Crystal  Symmetry  Theory  Electronic mean free path ℓ at T = 300 K calculated with r²SCAN [nm]
GeNbSb  No. 129  phonons alone in r²SCAN, at 300 K  13.4
alpha-pentatantalum trisilicide  -  phonons alone in r²SCAN, at 300 K  4.5